Task: estimate the r²SCAN ΔSCF on r²SCAN+rVV10 geometries result for a surface Hf atom (bonded to 6 O, and to O of the adsorbate; 1.2 Å below the adsorbate-free surface's top heavy atom) beside adsorbed atomic O on clean monoclinic HfO₂(001) surface (adsorbate coverage of 0.95 per nm²) (remark: its lab check passed, but had no case like this; the surface is metastable, as it has a lower form; its calibration, in a metal, may not carry over; less sure for a transition metal in a compound).
Answer: binding energy Eb of the hafnium 4f7/2 level with respect to the vacuum level of the surface without adsorbates (calibrated to one measured line) 22.09 eV